Calculated properties

1. ordered AlP0.75As0.25 in Amm2, neutral P monovacancy (site 1 of 2), supercell of 32 atoms: r2SCAN meta-GGA (remark: doubtful) net spin magnetisation per cell 0.333 Bohr magnetons, maximum spin magnetic moment on a single atom 0.034 Bohr magnetons
2. wurtzite boron nitride, Si incorporated on the B sublattice, site fraction 1/18: DFT (PBEsol) (remark: doubtful) net spin magnetisation per cell 0.183 Bohr magnetons, maximum spin magnetic moment on a single atom 0.007 Bohr magnetons
3. LiNbO2 in P63/mmc, Zr substituting for Nb, under +1% of biaxial strain in the (0001) plane, 1 in 8: DFT (PBE) (remark: doubtful) net spin magnetisation per cell 0.315 Bohr magnetons, maximum spin magnetic moment on a single atom 0.052 Bohr magnetons
4. InAl2N3 in P21, Cd incorporated on the In sublattice, site fraction 1/4: DFT (PBE) (remark: doubtful) net spin magnetisation per cell 0.872 Bohr magnetons, maximum spin magnetic moment on a single atom 0.217 Bohr magnetons